* KCuSc2S4 [Cmcm]: r2SCAN energy above hull (E_hull) 8 meV/atom, cohesive energy of the solid 4.84 eV per atom, mass per unit volume 3.30 g/cm^3
* La3Si2 [P4/mbm]: r2SCAN net magnetization 0.15 μ_B/atom